When monoclinic Sr2BiNbO6 in C2/m, #12 is calculated with r²SCAN, the mass per unit volume is 6.423 g/cm³, the mean nearest-neighbour distance is 2.131 angstrom, the length of lattice vector a is 10.15 angstrom, the lattice constant b is 5.919 angstrom, the cell parameter along the c axis is 5.982 angstrom and the β (conventional cell) is 124.4 degrees.
When rhombohedral Mg3Zn4STe6 in R3m, #160 is calculated with r²SCAN, the mass per unit volume is 4.608 g/cm³, the mean nearest-neighbour distance is 2.613 angstrom, the length of lattice vector a is 4.344 angstrom, the cell parameter along the c axis is 74.87 angstrom and the ⟨d⟩ from the Zn site to its 4 NNs is 2.638 angstrom.
We ran GGA-PBEsol on monoclinic RuCo2Pt4Ni in P2/m, #10 and found that its mass per unit volume is 16.56 g/cm³, its mean nearest-neighbour distance is 2.630 angstrom, its length of lattice vector a is 4.595 angstrom, its lattice constant b is 2.670 angstrom, its cell parameter along the c axis is 8.800 angstrom and its β (conventional cell) is 100.7 degrees.
We ran r²SCAN on tetragonal Tl4Se5Te in I4/m, #87 and found that its mass per unit volume is 7.940 g/cm³, its mean nearest-neighbour distance is 2.924 angstrom, its length of lattice vector a is 9.681 angstrom, its cell parameter along the c axis is 5.980 angstrom and its average distance from the Se site to its first coordination shell is 2.897 angstrom.
We ran GGA-PBEsol on tetragonal MnFeCoNi9 in P4mm, #99 and found that its mass per unit volume is 9.089 g/cm³, its mean nearest-neighbour distance is 2.450 angstrom, its length of lattice vector a is 3.487 angstrom, its cell parameter along the c axis is 10.49 angstrom and its ⟨d⟩ from the Co site to its 12 NNs is 2.453 angstrom.
We ran HSE06+D3 on trigonal Ti3Br2Cl4 in P3m1, #156 and found that its mass per unit volume is 3.987 g/cm³, its mean nearest-neighbour distance is 2.486 angstrom, its length of lattice vector a is 3.283 angstrom, its cell parameter along the c axis is 19.86 angstrom and its ⟨d⟩ from the Ti site to its 6 NNs is 2.487 angstrom.
We ran r²SCAN on trigonal Cd5BeS3Se3 in P3m1, #156 and found that its mass per unit volume is 4.945 g/cm³, its mean nearest-neighbour distance is 2.482 angstrom, its length of lattice vector a is 4.122 angstrom, its cell parameter along the c axis is 20.63 angstrom and its ⟨d⟩ from the Be site to its 4 NNs is 2.382 angstrom.
When fcc Ar is calculated with HSE06+D3, the mass per unit volume is 1.520 g/cm³, the mean nearest-neighbour distance is 3.952 angstrom, the length of lattice vector a is 5.588 angstrom and the ⟨d⟩ from the Ar site to its 12 NNs is 3.952 angstrom. Experiment gives it a density of 1636 kg/m³ (solid, solid) and a = 5.31 Å (fcc, lower-temperature entry of two).
When Al3S2 in R-3m is calculated with r²SCAN, the mass per unit volume is 2.837 g/cm³, the mean nearest-neighbour distance is 2.547 angstrom, the length of lattice vector a is 3.460 angstrom, the cell parameter along the c axis is 24.58 angstrom and the ⟨d⟩ from the S site to its 6 NNs is 2.565 angstrom.
When hexagonal HoNi3B2 in P6/mmm, #191 is calculated with GGA-PBEsol (remark: not the ground state), the mass per unit volume is 9.306 g/cm³, the mean nearest-neighbour distance is 2.223 angstrom, the length of lattice vector a is 4.907 angstrom, the cell parameter along the c axis is 3.103 angstrom and the ⟨d⟩ from the Ni site to its 4 NNs is 2.101 angstrom.
We ran r²SCAN on cubic MgCuNiIn in F-43m, #216 and found that its mass per unit volume is 7.269 g/cm³, its mean nearest-neighbour distance is 2.687 angstrom, its length of lattice vector a is 6.204 angstrom and its ⟨d⟩ from the Cu site to its 8 NNs is 2.687 angstrom.
When trigonal TiMo3V2N6 in P3m1, #156 is calculated with r²SCAN, the mass per unit volume is 7.601 g/cm³, the mean nearest-neighbour distance is 2.107 angstrom, the length of lattice vector a is 2.827 angstrom, the cell parameter along the c axis is 16.46 angstrom and the ⟨d⟩ from the Ti site to its 6 NNs is 2.118 angstrom.
We ran r²SCAN+D3(BJ) on monoclinic Ge6H22N2O6P2 in P21/c, #14 and found that its mass per unit volume is 2.279 g/cm³, its mean nearest-neighbour distance is 1.346 angstrom, its length of lattice vector a is 6.113 angstrom, its lattice constant b is 8.766 angstrom, its cell parameter along the c axis is 17.54 angstrom and its β (conventional cell) is 93.26 degrees.
When CsLaS2 in P63/mmc is calculated with GGA-PBEsol, the mass per unit volume is 4.441 g/cm³, the mean nearest-neighbour distance is 3.039 angstrom, the length of lattice vector a is 4.281 angstrom and the ⟨d⟩ from the La site to its 6 NNs is 2.889 angstrom.
We ran r²SCAN on orthorhombic Cd2SnCuO4 in Imm2, #44 and found that its mass per unit volume is 6.248 g/cm³, its mean nearest-neighbour distance is 2.049 angstrom, its length of lattice vector a is 5.602 angstrom, its lattice constant b is 5.823 angstrom, its cell parameter along the c axis is 7.678 angstrom and its ⟨d⟩ from the Cu site to its 4 NNs is 1.940 angstrom.
We ran r²SCAN on Y2Mg3Si2 in C2/m and found that its mass per unit volume is 3.298 g/cm³, its mean nearest-neighbour distance is 2.715 angstrom, its length of lattice vector a is 10.52 angstrom, its lattice constant b is 4.235 angstrom, its cell parameter along the c axis is 7.008 angstrom and its β (conventional cell) is 98.01 degrees.